In5 Nb4 Pt2 (No. 10) | r2SCAN meta-GGA | mean bond length between the Nb site and its 12 nearest neighbours: 2.978 Å